Calculated properties

At the r2SCAN meta-GGA level, Cu4MgO3 (P-42c) shows a magnetic moment per atom of 0.0 μ_B/atom.
At the r2SCAN+rVV10 level, Hf2In2P2Se12 (C2/m, monoclinic) shows a magnetic moment per atom of 0.0 μ_B/atom.
At the r2SCAN meta-GGA level, Mn4Ir2Pd4Si (P4/mmm) shows a magnetic moment per atom of 0.1 μ_B/atom.
At the r2SCAN+U level, La5O18OsTi4 (R3, rhombohedral) shows a magnetic moment per atom of 0.0 μ_B/atom.
At the r2SCAN+rVV10 level, BS3SbSe (P-1, triclinic) shows a magnetic moment per atom of 0.0 μ_B/atom.
According to r2SCAN+rVV10, IrPtS5Zr (Pm, monoclinic) has a magnetic moment per atom of 0.0 μ_B/atom.
At the r2SCAN meta-GGA level, NaO6ReSi (P21/c, monoclinic) shows a magnetic moment per atom of 0.0 μ_B/atom.
According to r2SCAN+rVV10, AsFZr (C2, monoclinic) has a magnetic moment per atom of 0.0 μ_B/atom.
At the r2SCAN+rVV10 level, MoTe5Ti2V (P21/m, monoclinic) (remark: the magnetic order is undecided) shows a magnetic moment per atom of 0.1 μ_B/atom.
At the r2SCAN+U level, LiO3V2 (C2/m, monoclinic) shows a magnetic moment per atom of 0.0 μ_B/atom.
According to r2SCAN meta-GGA, Nb3Mo2C (Cmcm) has a magnetic moment per atom of 0.0 μ_B/atom.
According to r2SCAN meta-GGA, CuSiV (Pnma, orthorhombic) has a magnetic moment per atom of 0.6 μ_B/atom.
At the r2SCAN+rVV10 level, In8As7P (F-43m) shows a magnetic moment per atom of 0.0 μ_B/atom.
According to r2SCAN meta-GGA, InMgSi (Pnma, orthorhombic) has a magnetic moment per atom of 0.0 μ_B/atom.
According to r2SCAN+U, Mn3O4Sr (P-43m, cubic) has a magnetic moment per atom of 0.0 μ_B/atom.
At the r2SCAN+rVV10 level, MgAgSb (magnesium silver antimonide) (I-4c2, tetragonal) shows a magnetic moment per atom of 0.0 μ_B/atom.
According to r2SCAN meta-GGA, Ba6F14Mg (R-3, rhombohedral) has a magnetic moment per atom of 0.0 μ_B/atom.
According to r2SCAN+rVV10, Al2GeSe6Zn (P21212, orthorhombic) has a magnetic moment per atom of 0.0 μ_B/atom.
According to r2SCAN meta-GGA, CaZrSe3 (calcium zirconium selenide) (P6/mmm, hexagonal) has a magnetic moment per atom of 0.0 μ_B/atom.
At the r2SCAN+U level, Cu4FeLu8Mn3O20 (Pm, monoclinic) shows a magnetic moment per atom of 0.0 μ_B/atom.
According to r2SCAN+rVV10, MgMnFeS3 (P1) (remark: the magnetic order is undecided) has a magnetic moment per atom of 0.1 μ_B/atom.
According to r2SCAN meta-GGA, IrOF4 (P-3c1) (remark: the magnetic order is undecided) has a magnetic moment per atom of 0.0 μ_B/atom.
According to r2SCAN meta-GGA, MgCrO4 (Cmcm) has a magnetic moment per atom of 0.0 μ_B/atom.
According to r2SCAN meta-GGA, BaBi2Si (C2/c, monoclinic) has a magnetic moment per atom of 0.0 μ_B/atom.
According to r2SCAN meta-GGA, InLi4O2 (P-3m1, trigonal) has a magnetic moment per atom of 0.0 μ_B/atom.
According to r2SCAN meta-GGA, InO4Zn2 (C2/m, monoclinic) (remark: the magnetic order is undecided) has a magnetic moment per atom of 0.0 μ_B/atom.
At the r2SCAN meta-GGA level, Sn2TcO6 (P-31m) shows a magnetic moment per atom of 0.0 μ_B/atom.
According to r2SCAN meta-GGA, wurtzite cadmium monoxide has a magnetic moment per atom of 0.0 μ_B/atom.
At the r2SCAN meta-GGA level, CuHf2Si3 (Cmcm, orthorhombic) shows a magnetic moment per atom of 0.0 μ_B/atom.
At the r2SCAN+rVV10 level, HgCdZn2Te4 (I-42m) shows a magnetic moment per atom of 0.0 μ_B/atom.
At the r2SCAN meta-GGA level, InMo3 (Pm-3n, cubic) shows a magnetic moment per atom of 0.0 μ_B/atom.
At the r2SCAN meta-GGA level, spinel manganese thiochromite shows a magnetic moment per atom of 0.9 μ_B/atom. When MnCr2S4 (Fd-3m) is measured, the saturation moment per atom is 0.181 μB (spinel, 4.2 K, at 10 kOe).